First-principles data

When a (0001)-oriented surface of β-Si$_{3}$N$_{4}$ [P6$_{3}$/m, #176] (film 4.4 angstroms in thickness) is calculated with vdW-DF (remark: doubtful: it includes the strain energy of another functional's geometry), the E$_{surf}$ is 2.96 J/m². In the lab, Si3N4 (phase not stated) shows a mean surface energy of 1.8 J/m² (clean powder surface). We ran optB88-vdW on a tantalum substitutional on titanium (8-fold site) in Ti$_{7}$Nb$_{3}$Si$_{6}$ [P$\bar{6}$2m, #189] (x_Ta = 14.3%) and found that its density of electronic states g(E) within roughly 0.4 eV on either side of the Fermi level is 0.829 states/eV per atom.